Relaxed structures from a DFT study of these cases:
- Ca on Ga's site with added H near the interface of Al2O3 on GaN(0001)
- Ca on Ga's site near the interface of Al2O3 on GaN(0001)

They can include metastable forms and reference structures, such as a clean host or a free molecule. Learned potentials proposed many of the starting structures, and made any amorphous part.

A periodic cell (Al52CaGa74H5N75O79, charge +2), relaxed in HSE06:
286
Lattice="11.4785 0 0 -0.4415 11.47 0 -0.3313 -0.3754 23.6772" pbc="T T T"
N 7.875 5.502 0.044
N 0.801 10.095 0.036
N 8.754 2.461 0.12
N 2.538 4.008 0.064
N 10.966 4.788 0.13
N 6.969 8.557 0.15
N 6.548 0.178 0.225
N 0.341 1.693 0.189
N 4.756 6.271 0.164
N 1.69 7.068 0.248
N 3.911 9.371 0.189
N 10.056 7.837 0.289
N 9.163 10.893 0.279
Ga 5.17 1.487 0.658
Ga 2.161 2.202 0.686
Ga 7.369 3.744 0.671
Ga 4.317 4.478 0.742
Ga 2.549 10.634 0.736
Ga 8.307 0.734 0.845
Ga 10.485 3.014 0.773
Ga 1.237 5.249 0.792
Ga 9.588 6.011 0.799
Ga 6.563 6.754 0.766
Ga 3.486 7.576 0.807
Ga 0.35 8.363 0.827
Ga 5.679 9.835 0.815
Ga 10.971 11.344 0.791
Ga 8.693 9.088 0.875
N 5.191 1.458 2.65
N 2.11 2.22 2.657
N 10.502 2.988 2.723
N 7.397 3.744 2.669
N 4.308 4.503 2.706
N 1.231 5.277 2.735
N 9.614 6.029 2.748
N 6.531 6.798 2.727
N 3.439 7.569 2.745
N 2.538 10.634 2.712
N 10.951 11.389 2.737
N 8.286 0.704 2.774
N 0.356 8.341 2.764
N 8.725 9.102 2.8
N 5.655 9.866 2.754
Ga 3.435 0.963 3.301
Ga 0.353 1.714 3.344
Ga 5.642 3.232 3.312
Ga 2.549 3.993 3.344
Ga 7.843 5.514 3.347
Ga 4.765 6.285 3.345
Ga 3.88 9.358 3.336
Ga 6.506 0.197 3.351
Ga 8.725 2.498 3.353
Ga 10.944 4.768 3.372
Ga 1.675 7.056 3.381
Ga 10.059 7.815 3.377
Ga 6.962 8.577 3.389
Ga 0.78 10.121 3.386
Ga 9.175 10.896 3.385
N 6.499 0.195 5.314
N 3.421 0.967 5.268
N 0.342 1.722 5.305
N 8.727 2.488 5.315
N 5.637 3.248 5.281
N 2.536 4.003 5.31
N 10.937 4.778 5.33
N 7.843 5.536 5.304
N 4.755 6.307 5.309
N 1.665 7.056 5.332
N 10.056 7.824 5.327
N 6.968 8.598 5.341
N 3.873 9.358 5.297
N 9.167 10.898 5.336
N 0.754 10.118 5.354
Ga 2.525 10.639 5.803
Ga 8.273 0.702 5.936
Ga 5.182 1.483 5.914
Ga 2.098 2.224 5.938
Ga 10.493 2.996 5.943
Ga 7.4 3.761 5.928
Ga 4.308 4.519 5.906
Ga 6.527 6.808 5.937
Ga 3.424 7.577 5.933
Ga 5.643 9.872 5.931
Ga 11.361 -0.045 5.989
Ga 1.218 5.278 5.968
Ga 9.602 6.048 5.951
Ga 0.332 8.314 5.998
Ga 8.749 9.105 5.953
H 3.824 11.041 7.454
N 2.898 10.756 7.775
N 11.316 0.031 7.92
N 8.249 0.705 7.9
N 5.174 1.495 7.891
N 2.081 2.235 7.922
N 10.474 3.029 7.909
N 7.398 3.771 7.884
N 4.302 4.527 7.861
N 9.576 6.049 7.91
N 6.528 6.834 7.895
N 3.409 7.569 7.909
N 0.33 8.232 7.923
N 8.774 9.11 7.917
N 5.655 9.885 7.913
N 1.207 5.256 7.955
Ga 6.502 0.23 8.547
Ga 0.294 1.762 8.538
Ga 8.713 2.486 8.503
Ga 5.639 3.275 8.484
Ga 2.561 4.015 8.527
Ga 7.831 5.546 8.538
Ga 4.765 6.299 8.479
Ga 7.009 8.623 8.501
Ga 9.16 10.918 8.505
Ga 3.434 1.091 8.626
Ga 10.882 4.798 8.553
Ga 1.645 7.038 8.566
Ga 10.072 7.798 8.569
Ga 3.952 9.271 8.579
Ca 0.929 10.161 8.83
N 8.708 2.478 10.449
N 5.602 3.268 10.416
N 4.761 6.342 10.411
N 6.991 8.683 10.446
N 6.435 0.261 10.504
N 2.588 4.006 10.497
N 10.855 4.794 10.54
N 7.795 5.543 10.511
N 3.787 9.392 10.513
N 9.154 10.899 10.493
N 3.338 0.921 10.566
N 0.323 1.748 10.565
N 1.664 7.07 10.597
N 10.065 7.773 10.558
Ga 7.36 3.737 11.043
Ga 1.202 5.228 11.015
Ga 6.501 6.88 11.046
Ga 8.216 0.718 11.146
Ga 10.416 3.013 11.119
Ga 4.365 4.574 11.072
Ga 3.467 7.577 11.124
Ga 8.777 9.117 11.118
Ga 5.638 9.925 11.056
Ga 11.216 0.063 11.166
Ga 5.126 1.554 11.179
Ga 2.102 2.268 11.208
Ga 9.501 6.029 11.272
Ga 0.272 8.123 11.435
N 0.713 10.076 11.397
Ga 2.627 10.659 11.411
H 8.334 0.626 12.68
O 0.112 10.655 12.671
O 1.066 4.993 12.842
O 6.612 7.368 12.811
O 4.763 1.953 12.941
O 7.289 3.353 12.859
O 4.756 4.76 12.918
O 3.901 7.499 12.911
O 5.401 9.947 12.878
O 1.836 2.446 13.033
O 10.355 2.98 13.048
O 9.162 8.93 12.954
O 9.051 6.122 13.155
O 2.692 10.841 13.249
O 0.218 7.767 13.304
Al 8.152 7.643 13.652
Al 5.59 3.3 13.758
Al 0.469 3.536 13.784
Al 5.35 8.318 13.822
Al 8.684 2.878 13.881
Al 4.05 6.045 13.928
Al 0.852 6.275 14.026
Al 4.317 10.809 13.993
Al 10.55 8.967 14.279
Al 1.267 11.156 14.419
Al 2.841 2.405 14.525
O 8.611 1.288 14.714
O 2.466 6.131 14.769
O 7.017 8.571 14.845
O 0.333 0.722 14.899
O -0.3 5.147 14.85
Al 9.334 5.689 14.949
O 5.48 0.506 15.039
O 4.121 3.569 15.028
O 5.13 6.82 15.05
O 4.373 9.373 15.018
O 6.652 2.961 15.222
O 8.959 3.975 15.181
O 9.675 7.578 15.159
O 0.679 9.622 15.219
O 9.456 10.206 15.197
Al 10.111 0.478 15.313
O 2.95 0.793 15.336
O 1.333 3.094 15.331
Al 7.003 1.164 15.603
O 7.551 5.913 15.674
Al 7.972 9.607 15.952
Al 6.524 7.285 16.146
Al 7.465 4.189 16.31
Al 2.449 6.483 16.509
O 7.247 11.066 16.524
Al 4.472 0.853 16.564
Al 0.644 1.955 16.601
O 10.365 1.452 16.738
Al -0.143 5.051 16.657
Al 4.103 9.136 16.705
Al 4.347 3.946 16.761
O 0.748 6.526 16.794
O 2.602 8.214 16.79
Al 0.973 9.041 16.897
O 9.741 5.784 16.969
Al 9.61 7.562 17.107
O 7.97 8.246 17.09
O 6.16 1.417 17.22
O 3.835 2.373 17.373
O 5.933 4.508 17.384
O 3.226 5.205 17.426
O 5.339 8.006 17.363
O 10.758 8.88 17.436
O 0.034 3.535 17.507
O 3.985 10.739 17.468
O 8.528 3.777 17.774
O 1.461 1.265 17.998
Al 9.611 2.426 17.986
Al 7.17 0.335 18.069
O 1.549 9.808 18.461
O 8.55 1.141 18.692
Al 9.081 5.301 18.713
O 9.702 7.181 18.995
Al 3.44 2.346 19.106
Al 5.08 7.662 19.089
Al 10.29 9.308 19.131
Al 1.542 -0.043 19.166
Al 5.927 4.646 19.218
O 5.921 10.778 19.245
O -0.62 11.002 19.33
Al 0.336 3.449 19.39
O 2.171 3.636 19.367
O 10.742 4.943 19.428
Al 2.932 5.312 19.382
O 4.658 5.993 19.425
O 1.671 6.629 19.426
O 3.746 8.799 19.402
O 8.691 10.099 19.353
Al 4.103 10.639 19.372
O 10.592 2.174 19.473
O 3.396 0.591 19.58
Al 9.879 0.491 19.684
O 4.894 3.27 19.718
O 7.565 5.19 19.713
Al 1.942 8.431 19.659
Al -0.195 6.648 19.826
O 6.507 8.088 19.947
Al 7.125 9.677 19.877
O 0.113 8.475 20.08
O 1.597 -0.297 21.121
O 0.545 3.62 21.305
O 3.057 5.134 21.294
O 3.979 10.611 21.312
O 9.33 0.628 21.406
O 6.757 2.08 21.367
O 3.419 2.278 21.501
O 5.829 4.787 21.546
O 2.042 8.638 21.469
Al 5.287 2.951 21.6
O 8.981 3.853 21.588
O 10.779 6.302 21.553
O 7.253 9.754 21.64
Al 3.165 0.445 21.671
Al 7.624 5.133 21.671
O 8.031 6.921 21.729
O 4.832 7.644 21.736
O 10.04 9.261 21.737
Al 0.484 9.595 21.767
Al 8.368 2.132 21.914
Al 2.247 3.639 21.853
Al 10.621 4.51 21.932
Al 6.64 8.066 21.895
Al 4.489 5.897 21.981
Al 3.665 9 22.014
Al 9.638 7.525 22.142
Al 8.775 10.475 22.139
H -0.02 1.298 22.848
H 6.259 -0.228 22.884
H 1.354 6.722 22.907
N 3.1 0.519 23.642
N 5.268 2.874 23.649

A periodic cell (Al52CaGa74H5N75O79, charge +2), relaxed in HSE06:
286
Lattice="11.4785 0 0 -0.4415 11.47 0 -0.3313 -0.3754 23.6772" pbc="T T T"
N 7.879 5.5 0.044
N 0.805 10.092 0.034
N 8.758 2.458 0.121
N 2.542 4.006 0.058
N 10.969 4.784 0.13
N 6.974 8.554 0.147
N 6.554 0.176 0.221
N 0.344 1.689 0.187
N 4.759 6.268 0.162
N 1.692 7.065 0.245
N 3.915 9.368 0.184
N 10.059 7.835 0.29
N 9.167 10.889 0.28
Ga 5.176 1.485 0.652
Ga 2.164 2.2 0.681
Ga 7.373 3.742 0.671
Ga 4.32 4.475 0.739
Ga 2.554 10.633 0.73
Ga 8.313 0.731 0.847
Ga 10.49 3.01 0.774
Ga 1.24 5.246 0.789
Ga 9.592 6.008 0.8
Ga 6.566 6.753 0.765
Ga 3.489 7.573 0.802
Ga 0.354 8.361 0.827
Ga 5.684 9.833 0.809
Ga 10.976 11.341 0.792
Ga 8.696 9.085 0.877
N 5.201 1.456 2.641
N 2.114 2.217 2.652
N 10.509 2.981 2.724
N 7.402 3.74 2.669
N 4.312 4.498 2.702
N 1.234 5.272 2.732
N 9.618 6.025 2.749
N 6.535 6.797 2.727
N 3.442 7.564 2.739
N 5.664 9.865 2.746
N 2.551 10.633 2.703
N 10.961 11.383 2.737
N 8.295 0.699 2.776
N 0.361 8.34 2.762
N 8.73 9.1 2.801
Ga 6.513 0.194 3.348
Ga 3.444 0.964 3.289
Ga 0.36 1.706 3.346
Ga 5.646 3.228 3.313
Ga 2.553 3.988 3.341
Ga 7.846 5.511 3.346
Ga 4.768 6.28 3.342
Ga 3.889 9.352 3.32
Ga 8.731 2.494 3.354
Ga 10.948 4.761 3.372
Ga 1.677 7.051 3.376
Ga 10.064 7.813 3.376
Ga 6.965 8.576 3.391
Ga 0.797 10.119 3.388
Ga 9.186 10.891 3.388
N 6.511 0.192 5.308
N 3.439 0.979 5.252
N 0.349 1.708 5.309
N 8.733 2.483 5.316
N 5.641 3.243 5.28
N 2.538 3.998 5.306
N 10.938 4.766 5.33
N 7.842 5.533 5.303
N 4.756 6.302 5.305
N 1.665 7.048 5.325
N 10.061 7.822 5.326
N 6.968 8.599 5.345
N 3.897 9.341 5.282
N 0.808 10.12 5.349
N 9.186 10.891 5.342
Ga 2.615 10.652 5.785
Ga 8.284 0.695 5.931
Ga 5.191 1.473 5.92
Ga 2.104 2.219 5.939
Ga 10.501 2.981 5.947
Ga 7.401 3.756 5.926
Ga 4.31 4.514 5.905
Ga 9.604 6.04 5.942
Ga 6.524 6.807 5.934
Ga 3.421 7.568 5.925
Ga 5.642 9.878 5.936
Ga 11.392 -0.07 5.99
Ga 1.219 5.271 5.964
Ga 0.344 8.322 5.988
Ga 8.749 9.099 5.952
H 1.601 10.813 7.609
N 2.599 10.739 7.806
N -0.112 -0.032 7.935
N 8.248 0.689 7.898
N 5.164 1.486 7.883
N 2.087 2.219 7.921
N 10.481 2.992 7.917
N 7.386 3.756 7.883
N 4.293 4.534 7.859
N 9.555 6.012 7.903
N 6.511 6.835 7.891
N 3.382 7.586 7.899
N 0.289 8.185 7.9
N 8.743 9.102 7.922
N 5.579 9.896 7.907
N 1.201 5.237 7.952
Ga 6.478 0.223 8.527
Ga 0.311 1.719 8.546
Ga 8.707 2.475 8.5
Ga 5.619 3.267 8.48
Ga 2.558 3.995 8.523
Ga 10.877 4.773 8.547
Ga 7.805 5.535 8.533
Ga 4.741 6.318 8.472
Ga 1.628 7.022 8.546
Ga 10.029 7.756 8.546
Ga 6.956 8.633 8.495
Ga 3.827 9.352 8.512
Ga 9.163 10.913 8.497
Ga 3.436 1.017 8.576
Ca 0.644 9.943 9.158
N 8.7 2.477 10.447
N 5.592 3.273 10.412
N 4.744 6.353 10.405
N 6.97 8.694 10.439
N 6.429 0.265 10.488
N 2.578 4.012 10.495
N 10.846 4.796 10.537
N 7.78 5.547 10.507
N 3.743 9.418 10.481
N 9.172 10.896 10.496
N 3.336 0.921 10.551
N 0.316 1.74 10.586
N 1.64 7.088 10.596
N 10.062 7.783 10.551
Ga 7.349 3.737 11.038
Ga 1.194 5.233 11.013
Ga 6.486 6.887 11.04
Ga 5.602 9.932 11.029
Ga 8.203 0.715 11.134
Ga 10.408 3.016 11.115
Ga 4.356 4.582 11.065
Ga 3.454 7.599 11.103
Ga 8.758 9.118 11.113
Ga 5.114 1.555 11.164
Ga 2.106 2.267 11.2
Ga 11.184 0.094 11.265
Ga 9.488 6.027 11.265
Ga 2.61 10.681 11.424
Ga 0.248 8.092 11.502
N 0.67 10.082 11.507
H 8.346 0.61 12.668
O 1.056 5 12.842
O 6.614 7.38 12.805
O 0.08 10.652 12.766
O 4.768 1.943 12.934
O 7.284 3.353 12.854
O 4.751 4.76 12.913
O 3.899 7.511 12.892
O 9.167 8.935 12.948
O 5.38 9.957 12.858
O 1.832 2.443 13.03
O 10.35 2.975 13.046
O 9.05 6.128 13.15
O 0.214 7.759 13.346
O 2.679 10.856 13.263
Al 8.154 7.652 13.651
Al 5.584 3.295 13.753
Al 0.464 3.536 13.779
Al 5.348 8.332 13.809
Al 8.676 2.882 13.88
Al 4.055 6.059 13.909
Al 4.311 10.822 13.986
Al 0.854 6.264 14.052
Al 10.548 8.984 14.294
Al 1.261 11.161 14.447
Al 2.831 2.407 14.527
O 8.605 1.29 14.709
O 2.48 6.126 14.763
O 7.014 8.583 14.839
O 0.33 0.733 14.94
O -0.31 5.136 14.85
Al 9.329 5.693 14.947
O 5.475 0.51 15.042
O 4.12 3.558 15.028
O 5.129 6.832 15.035
O 4.373 9.383 15.01
O 6.65 2.963 15.218
O 8.95 3.981 15.177
O 9.66 7.587 15.158
O 0.676 9.625 15.24
O 9.451 10.215 15.203
Al 10.099 0.488 15.329
O 2.944 0.801 15.348
O 1.327 3.1 15.327
Al 6.997 1.17 15.604
O 7.547 5.919 15.675
Al 7.966 9.614 15.953
Al 6.519 7.293 16.137
Al 7.458 4.194 16.306
Al 2.46 6.484 16.501
O 7.247 11.076 16.527
Al 4.466 0.858 16.567
Al 0.634 1.955 16.599
O 10.345 1.469 16.747
Al -0.142 5.054 16.656
Al 4.104 9.142 16.697
Al 4.342 3.942 16.76
O 0.752 6.536 16.754
O 2.607 8.214 16.79
Al 0.973 9.029 16.905
O 9.743 5.79 16.968
Al 9.599 7.566 17.107
O 7.961 8.253 17.089
O 6.157 1.423 17.221
O 3.831 2.374 17.384
O 5.928 4.508 17.38
O 3.223 5.205 17.424
O 5.336 8.008 17.357
O 10.755 8.874 17.441
O 0.046 3.543 17.508
O 3.983 10.74 17.467
O 8.522 3.786 17.772
O 1.448 1.263 17.998
Al 9.593 2.43 18
Al 7.163 0.34 18.072
O 1.548 9.804 18.463
O 8.54 1.145 18.706
Al 9.079 5.307 18.713
O 9.695 7.18 18.998
Al 3.448 2.349 19.12
Al 5.08 7.662 19.084
Al 10.287 9.308 19.135
Al 1.539 -0.044 19.163
Al 5.928 4.648 19.214
O 5.918 10.777 19.244
O 8.689 10.101 19.349
O -0.622 11.001 19.334
Al 0.337 3.448 19.386
O 2.175 3.637 19.371
O 10.741 4.944 19.425
Al 2.931 5.314 19.379
O 4.658 5.993 19.419
O 1.665 6.628 19.414
O 3.746 8.796 19.402
Al 4.099 10.636 19.369
O 10.587 2.177 19.474
O 3.393 0.589 19.577
Al 9.878 0.491 19.686
O 4.904 3.27 19.721
O 7.564 5.191 19.713
Al 1.941 8.429 19.659
Al -0.199 6.647 19.828
O 6.507 8.088 19.943
Al 7.124 9.677 19.875
O 0.112 8.472 20.081
O 1.598 -0.3 21.12
O 0.546 3.619 21.302
O 3.057 5.138 21.29
O 3.979 10.609 21.308
O 9.333 0.626 21.408
O 6.761 2.077 21.368
O 3.42 2.278 21.491
O 5.831 4.787 21.547
O 2.043 8.633 21.468
Al 5.293 2.952 21.601
O 8.982 3.852 21.587
O 10.779 6.299 21.554
O 7.254 9.753 21.638
Al 3.165 0.443 21.667
Al 7.626 5.132 21.672
O 8.033 6.92 21.727
O 4.835 7.643 21.733
O 10.039 9.259 21.736
Al 2.248 3.64 21.846
Al 0.485 9.593 21.767
Al 8.372 2.13 21.916
Al 10.622 4.506 21.932
Al 6.642 8.064 21.892
Al 4.491 5.896 21.98
Al 3.667 8.997 22.009
Al 9.639 7.523 22.144
Al 8.776 10.473 22.14
H -0.02 1.293 22.846
H 6.269 -0.228 22.879
H 1.355 6.72 22.904
N 3.104 0.519 23.637
N 5.272 2.872 23.645

A periodic cell (Al52CaGa74H5N75O79, charge +1, net moment 1 μB), relaxed in HSE06:
286
Lattice="11.4785 0 0 -0.4415 11.47 0 -0.3313 -0.3754 23.6772" pbc="T T T"
N 7.867 5.5 0.037
N 0.797 10.091 0.035
N 8.746 2.46 0.11
N 2.531 4.008 0.065
N 10.959 4.787 0.119
N 6.967 8.555 0.145
N 6.545 0.175 0.221
N 0.338 1.69 0.185
N 4.754 6.267 0.159
N 1.686 7.064 0.246
N 3.908 9.368 0.186
N 10.051 7.834 0.286
N 9.159 10.891 0.278
Ga 5.168 1.486 0.656
Ga 2.159 2.2 0.682
Ga 7.361 3.742 0.665
Ga 4.313 4.473 0.739
Ga 2.546 10.63 0.735
Ga 8.304 0.734 0.841
Ga 10.479 3.013 0.763
Ga 1.229 5.245 0.789
Ga 9.582 6.006 0.792
Ga 6.559 6.752 0.762
Ga 3.484 7.571 0.802
Ga 0.346 8.359 0.825
Ga 5.677 9.832 0.812
Ga 10.968 11.341 0.79
Ga 8.689 9.085 0.872
N 5.194 1.45 2.647
N 2.112 2.213 2.652
N 10.502 2.98 2.713
N 7.399 3.735 2.666
N 4.309 4.494 2.703
N 1.23 5.266 2.732
N 9.615 6.019 2.741
N 6.533 6.79 2.723
N 3.441 7.559 2.738
N 5.659 9.859 2.749
N 2.54 10.625 2.711
N 10.953 11.381 2.735
N 8.287 0.699 2.768
N 0.357 8.333 2.762
N 8.726 9.094 2.793
Ga 3.437 0.957 3.3
Ga 0.355 1.709 3.338
Ga 5.645 3.224 3.313
Ga 2.55 3.983 3.345
Ga 7.845 5.504 3.347
Ga 4.767 6.275 3.344
Ga 3.884 9.348 3.331
Ga 6.509 0.19 3.352
Ga 8.729 2.49 3.356
Ga 10.944 4.757 3.374
Ga 1.678 7.044 3.377
Ga 10.058 7.805 3.373
Ga 6.965 8.568 3.389
Ga 0.782 10.112 3.389
Ga 9.174 10.887 3.379
N 6.508 0.184 5.311
N 3.429 0.959 5.263
N 0.35 1.715 5.293
N 8.739 2.474 5.316
N 5.647 3.237 5.279
N 2.543 3.986 5.31
N 10.943 4.761 5.33
N 7.85 5.521 5.301
N 4.763 6.292 5.305
N 1.675 7.036 5.322
N 10.057 7.808 5.319
N 6.977 8.583 5.336
N 3.884 9.342 5.288
N 9.167 10.884 5.322
N 0.763 10.106 5.361
Ga 2.543 10.629 5.796
Ga 8.283 0.687 5.947
Ga 5.192 1.472 5.918
Ga 2.101 2.207 5.949
Ga 7.411 3.746 5.934
Ga 4.314 4.504 5.911
Ga 6.535 6.793 5.938
Ga 3.432 7.562 5.931
Ga 5.655 9.858 5.93
Ga 11.355 -0.047 5.975
Ga 10.506 2.978 5.96
Ga 1.226 5.26 5.974
Ga 9.609 6.031 5.956
Ga 0.336 8.286 5.986
Ga 8.757 9.094 5.959
H 3.867 11.036 7.438
N 2.943 10.749 7.756
N 11.295 0.039 7.884
N 8.265 0.687 7.904
N 5.192 1.482 7.89
N 2.085 2.205 7.93
N 10.495 3.004 7.925
N 7.414 3.753 7.886
N 4.311 4.507 7.863
N 9.585 6.021 7.909
N 6.539 6.815 7.89
N 3.422 7.553 7.9
N 0.332 8.175 7.898
N 8.788 9.097 7.918
N 5.674 9.87 7.902
N 1.221 5.227 7.953
Ga 8.731 2.466 8.518
Ga 5.655 3.26 8.491
Ga 2.569 3.984 8.539
Ga 7.841 5.529 8.547
Ga 4.777 6.282 8.482
Ga 7.022 8.606 8.503
Ga 9.182 10.906 8.542
Ga 6.522 0.213 8.553
Ga 3.454 1.076 8.635
Ga 0.3 1.722 8.594
Ga 10.894 4.774 8.567
Ga 1.66 7.011 8.565
Ga 10.08 7.774 8.57
Ga 3.973 9.255 8.576
Ca 0.932 10.155 8.683
N 5.625 3.253 10.419
N 4.78 6.318 10.41
N 6.999 8.663 10.44
N 6.473 0.243 10.501
N 8.73 2.458 10.461
N 2.6 3.969 10.507
N 7.808 5.528 10.515
N 10.074 7.745 10.546
N 3.831 9.368 10.498
N 9.208 10.886 10.514
N 3.375 0.912 10.565
N 0.336 1.656 10.62
N 10.871 4.753 10.551
N 1.69 7.023 10.575
Ga 7.384 3.719 11.048
Ga 1.218 5.201 11.016
N 0.796 9.997 11.027
Ga 10.453 2.952 11.136
Ga 4.377 4.553 11.074
Ga 6.515 6.866 11.063
Ga 3.483 7.561 11.107
Ga 8.786 9.104 11.094
Ga 5.653 9.912 11.06
Ga 8.267 0.683 11.156
Ga 5.157 1.53 11.175
Ga 2.108 2.226 11.23
Ga -0.152 -0.107 11.323
Ga 9.521 6.012 11.275
Ga 0.309 8.138 11.364
Ga 2.61 10.623 11.353
H 8.329 0.626 12.696
O 1.089 5.011 12.847
O 6.611 7.383 12.823
O 4.812 1.935 12.933
O 7.308 3.367 12.869
O 4.763 4.764 12.918
O 3.9 7.495 12.898
O 9.118 8.955 12.924
O 5.363 9.965 12.874
O 1.831 2.445 13.065
O 10.376 2.993 13.071
O 9.047 6.132 13.143
O -0.181 10.707 13.073
O 0.231 7.808 13.244
O 2.629 10.855 13.197
Al 8.165 7.67 13.662
Al 5.598 3.3 13.751
Al 0.482 3.575 13.801
Al 5.332 8.344 13.815
Al 8.707 2.9 13.888
Al 4.045 6.053 13.928
Al 0.848 6.329 13.993
Al 4.25 10.844 13.972
Al 10.582 9.148 14.136
Al 1.179 11.167 14.388
Al 2.814 2.419 14.57
O 8.631 1.323 14.741
O -0.298 5.195 14.838
O 2.453 6.169 14.77
O 6.994 8.606 14.847
Al 9.338 5.727 14.932
O 5.504 0.488 15.03
O 4.115 3.587 15.015
O 4.319 9.392 14.998
O 0.377 0.788 15.137
O 5.115 6.841 15.053
O 9.661 7.628 15.115
O 6.648 2.978 15.227
O 8.964 4.01 15.183
O 9.45 10.248 15.204
O 2.983 0.785 15.302
O 0.707 9.638 15.251
Al 10.114 0.508 15.379
O 1.329 3.147 15.368
Al 7.009 1.178 15.599
O 7.543 5.94 15.668
Al 7.973 9.633 15.94
Al 6.519 7.315 16.134
Al 7.462 4.219 16.299
Al 4.48 0.85 16.532
Al 2.435 6.489 16.515
O 7.26 11.091 16.542
Al 0.614 1.967 16.642
Al -0.153 5.058 16.643
Al 4.349 3.959 16.747
Al 4.087 9.149 16.685
O 10.317 1.453 16.834
O 0.748 6.509 16.846
O 2.595 8.216 16.831
Al 0.978 9.078 16.904
O 9.737 5.818 16.958
Al 9.621 7.6 17.047
O 7.974 8.273 17.082
O 6.149 1.429 17.213
O 3.822 2.376 17.325
O 5.927 4.521 17.38
O 3.231 5.214 17.424
O 5.336 8.034 17.357
O 10.766 8.898 17.442
O -0.003 3.552 17.519
O 3.978 10.748 17.464
O 8.508 3.819 17.777
Al 9.56 2.458 18.036
Al 7.153 0.354 18.074
O 1.48 1.369 18.102
O 1.552 9.844 18.476
Al 9.068 5.35 18.704
O 8.499 1.177 18.751
Al 3.349 2.338 19.029
O 9.699 7.208 18.995
Al 5.074 7.675 19.077
Al 10.277 9.311 19.126
Al 1.531 -0.023 19.2
Al 5.904 4.646 19.212
O 5.909 10.786 19.245
O -0.631 11.019 19.323
Al 0.316 3.46 19.389
O 2.145 3.67 19.364
O 10.716 4.957 19.446
Al 2.928 5.322 19.38
O 4.65 6.01 19.427
O 1.669 6.643 19.443
O 3.744 8.81 19.415
O 8.683 10.118 19.358
Al 4.091 10.649 19.364
O 10.559 2.196 19.506
O 3.394 0.601 19.593
Al 9.862 0.501 19.685
O 4.834 3.278 19.691
O 7.545 5.207 19.71
Al 1.94 8.445 19.656
Al -0.198 6.663 19.819
O 6.5 8.097 19.943
Al 7.116 9.687 19.872
O 0.111 8.495 20.082
O 1.586 -0.285 21.133
O 0.538 3.625 21.308
O 3.048 5.141 21.298
O 3.975 10.619 21.317
O 9.32 0.629 21.413
O 6.739 2.093 21.353
O 3.407 2.284 21.53
O 5.814 4.781 21.532
O 2.038 8.649 21.469
Al 5.254 2.949 21.571
O 8.967 3.858 21.584
O 10.78 6.315 21.554
O 7.244 9.758 21.637
Al 3.164 0.453 21.671
Al 7.61 5.133 21.656
O 8.024 6.923 21.727
O 4.829 7.647 21.739
O 10.03 9.264 21.738
Al 0.477 9.595 21.764
Al 8.352 2.136 21.902
Al 2.238 3.645 21.853
Al 10.61 4.518 21.915
Al 6.634 8.068 21.888
Al 4.483 5.899 21.975
Al 3.663 9.005 22.008
Al 9.631 7.527 22.139
Al 8.766 10.477 22.138
H -0.023 1.292 22.844
H 6.256 -0.231 22.88
H 1.347 6.716 22.905
N 3.097 0.514 23.646
N 5.263 2.87 23.645
